First-principles data

At the DD-PBE0 + transition-state theory with r²SCAN prefactors level, hydrogen interstitial defect in amorphous In-Ga-Zn oxide of metal composition In:Ga:Zn = 1:2:1 (171-atom sample no. 3) (remark: a learned potential made the glass; the activation energy is too high, to judge by measurements) shows a log10 diffusion coefficient (cm²/s) of the defect with charge +1 at T = 100 °C of -17.7, a log10 diffusion coefficient (cm²/s) of the defect with charge +1 at T = 200 °C of -14.1 and a log10 diffusion coefficient (cm²/s) of the defect with charge +1 at T = 300 °C of -11.9. At the DFT (r2SCAN) level, Ca diffusion by exchange with a vacancy in IrO$_{2}$ (space group P4$_{2}$/mnm) (on Ir's site, paired with a vacancy of Ir) (remark: not checked against measurements; a structure wasn't relaxed in its final electronic state) shows a solute–vacancy binding energy (positive = attractive) of 0.19 eV.